Calculated properties

HSE06 on r²SCAN geometries run on amorphous In-Ga-Zn oxide (In:Ga:Zn = 3:1:2), Zn atom (bonded to 4 O at 1.92 to 2.00 Å), defect-free, quenched sample 5 (remark: such values missed their lab check; a learned potential made the glass) finished: quadrupole coupling C_Q of ⁶⁷Zn = 24.9 MHz
LAK on r²SCAN geometries run on amorphous indium-zinc oxide (1:3 In:Zn), Zn atom (bonded to 4 O; 3.88 Å from the defect) (the higher in coupling of 2 such) at an O vacancy (charge 0; the missing O was bonded to 1 In and 3 Zn; nearest metals Zn at 1.4 Å, Zn at 1.8 Å, In at 2.0 Å, Zn at 2.5 Å and Zn at 3.1 Å) (remark: such values missed their lab check; a learned potential made the glass; the structure isn't a minimum in HSE06) finished: quadrupole coupling C_Q of ⁶⁷Zn = 13.0 MHz
r2SCAN meta-GGA run on amorphous oxide with a metal composition of In:Ga:Zn = 1:3:2, Zn atom (bonded to 4 O at 1.94 to 2.01 Å), pristine, quenched model 4 (remark: such values missed their lab check; a learned potential made the glass) finished: quadrupole coupling C_Q of ⁶⁷Zn = -12.3 MHz, field-gradient asymmetry η = 0.55
LAK on r²SCAN geometries run on amorphous oxide with a metal composition of In:Ga:Zn = 2:1:1, Zn atom (bonded to 3 O; to 4 O without the defect; 1.80 Å from the defect) at an O vacancy (charge 0; the missing O was bonded to 1 In, 1 Ga and 2 Zn; nearest metals In at 1.5 Å, Ga at 1.8 Å, Zn at 1.8 Å, Zn at 2.8 Å and Ga at 3.7 Å) (remark: such values missed their lab check; a learned potential made the glass) finished: quadrupole coupling C_Q of ⁶⁷Zn = -18.3 MHz
HSE06 on r²SCAN geometries run on amorphous InGaZnO₄ cooled from the melt at 270 K/ps, Zn atom (bonded to 4 O; 3.78 Å from the defect) at an O vacancy holding one H (charge +1; as H on metal; the missing O was bonded to 1 In and 2 Zn; nearest metals Zn at 1.8 Å, In at 2.2 Å, Zn at 2.3 Å, In at 2.8 Å and Ga at 3.1 Å) (remark: such values missed their lab check; a learned potential made the glass; includes a lasting rearrangement of the glass) finished: quadrupole coupling C_Q of ⁶⁷Zn = 32.2 MHz
HSE06 on r²SCAN geometries run on amorphous oxide with a metal composition of In:Ga:Zn = 1:3:6, Zn atom (bonded to 3 O; to 4 O without the defect; 1.87 Å from the defect) at an O vacancy (charge 0; the missing O was bonded to 1 Ga and 3 Zn; nearest metals Ga at 1.6 Å, Zn at 1.6 Å, Zn at 1.9 Å, Zn at 2.5 Å and Zn at 3.3 Å) (remark: such values missed their lab check; a learned potential made the glass) finished: quadrupole coupling C_Q of ⁶⁷Zn = 20.2 MHz
LAK on r²SCAN geometries run on amorphous gallium-zinc oxide (5:1 Ga:Zn), Zn atom (bonded to 5 O; 3.56 Å from the defect) at an O vacancy (charge 0; the missing O was bonded to 2 Ga and 2 Zn; nearest metals Ga at 1.5 Å, Ga at 1.7 Å, Zn at 2.5 Å, Zn at 2.6 Å and Ga at 3.3 Å) (remark: such values missed their lab check; a learned potential made the glass) finished: quadrupole coupling C_Q of ⁶⁷Zn = 23.8 MHz
HSE06 on r²SCAN geometries run on amorphous In-Ga-Zn oxide (In:Ga:Zn = 4:2:3), Zn atom (bonded to 4 O; 3.51 Å from the defect) at an O vacancy (charge +2; the missing O was bonded to 2 In and 2 Ga; nearest metals Ga at 2.3 Å, In at 2.3 Å, Ga at 2.6 Å, In at 2.6 Å and In at 3.4 Å) (remark: such values missed their lab check; a learned potential made the glass) finished: quadrupole coupling C_Q of ⁶⁷Zn = -22.0 MHz
HSE06 on r²SCAN geometries run on amorphous oxide with a metal composition of In:Ga:Zn = 4:1:1, Zn atom (bonded to 6 O at 2.05 to 2.33 Å), pristine, quenched model 1 (remark: such values missed their lab check; a learned potential made the glass) finished: quadrupole coupling C_Q of ⁶⁷Zn = 10.6 MHz
HSE06 on r²SCAN geometries run on amorphous In-Ga-Zn oxide (In:Ga:Zn = 10:1:1), Zn atom (bonded to 3 O; to 4 O without the defect; 2.94 Å from the defect) at interstitial H (charge -1; as a hydroxyl; nearest metals In at 2.6 Å, Zn at 2.6 Å, In at 2.7 Å, In at 2.8 Å and Zn at 2.9 Å) (remark: such values missed their lab check; a learned potential made the glass; it may ionize in a larger cell; metals trap two of the electrons, and in HSE06 such forms are almost never as stable as charge +1) finished: quadrupole coupling C_Q of ⁶⁷Zn = 49.3 MHz
HSE06 on r²SCAN geometries run on amorphous oxide with a metal composition of In:Ga:Zn = 1:1:2, Zn atom (bonded to 4 O at 1.92 to 2.04 Å), pristine, quenched model 1 (remark: such values missed their lab check; a learned potential made the glass) finished: quadrupole coupling C_Q of ⁶⁷Zn = -16.0 MHz
HSE06 on r²SCAN geometries run on amorphous oxide with a metal composition of In:Ga:Zn = 2:1:2, Zn atom (bonded to 3 O and 1 H; to 4 O without the defect; 1.99 Å from the defect) at an O vacancy holding one H (charge -1; as H on metal; the missing O was bonded to 2 In and 2 Zn; nearest metals Zn at 2.0 Å, In at 2.1 Å, In at 2.3 Å, Zn at 2.4 Å and Ga at 2.7 Å) (remark: such values missed their lab check; a learned potential made the glass; it may ionize in a larger cell; metals trap two of the electrons, and in HSE06 such forms are almost never as stable as charge +1) finished: quadrupole coupling C_Q of ⁶⁷Zn = 20.6 MHz
HSE06 on r²SCAN geometries run on amorphous gallium-zinc oxide (2:1 Ga:Zn), Zn atom (bonded to 4 O at 1.91 to 2.09 Å), pristine, quenched model 1 (remark: such values missed their lab check; a learned potential made the glass) finished: quadrupole coupling C_Q of ⁶⁷Zn = 27.6 MHz
r²SCAN with semicore states run on amorphous indium-zinc oxide (1:2 In:Zn), Zn atom (bonded to 4 O at 1.91 to 2.05 Å), pristine, quenched model 2 (remark: such values missed their lab check; a learned potential made the glass) finished: quadrupole coupling C_Q of ⁶⁷Zn = 41.3 MHz
LAK on r²SCAN geometries run on amorphous oxide with a metal composition of In:Ga:Zn = 5:1:3, Zn atom (bonded to 4 O at 1.92 to 2.10 Å), pristine, quenched model 2 (remark: such values missed their lab check; a learned potential made the glass) finished: quadrupole coupling C_Q of ⁶⁷Zn = 25.1 MHz
r2SCAN meta-GGA run on amorphous In-Ga-Zn oxide (In:Ga:Zn = 1:1:4), Zn atom (neighbours O at 1.92, 1.99, 2.06 and 2.16 Å; nearest metal Ga at 2.88 Å; 2.24 Å from the defect) at an O vacancy (charge +2; the missing O was bonded to 1 Ga and 3 Zn; nearest metals Zn at 2.2 Å, Zn at 2.4 Å, Ga at 2.4 Å, Zn at 2.6 Å and Ga at 3.1 Å) (remark: such values missed their lab check; a learned potential made the glass) finished: quadrupole coupling C_Q of ⁶⁷Zn = 49.9 MHz, field-gradient asymmetry η = 0.44